DFT results

Q: What does r2SCAN give for Ti8Ga4N (201) (space group P4/mmm)?
A: The surface energy is 1.98 J/m².

Task: estimate the r2SCAN result for Sc6Al2O (111) (space group Fm-3m).
Answer: surface energy 1.23 J/m²

Q: What does r2SCAN give for Th4Cr2Co2Si6CSe2 (001) (space group I4/mmm)?
A: The surface energy is 0.38 J/m².

Q: What does r2SCAN give for Ta2CoB3 (10-11) (space group P6/mmm) (without spin polarization)?
A: The surface energy is 3.14 J/m².

Q: What does r2SCAN give for the (201) surface of Sr2Al2SiO7 (space group P-421m)?
A: The surface energy is 1.06 J/m².

Q: What does r2SCAN give for the (10-13) surface of ZrTa2B6 (space group P6/mmm)?
A: The surface energy is 2.03 J/m².

Q: What does PBEsol give for Y3NiRh2Al3 (20-21) (space group P-62m) (without spin polarization)?
A: The surface energy is 1.53 J/m².

Q: What does r2SCAN give for MgTi3N (100) (space group Pm-3m)?
A: The surface energy is 1.80 J/m².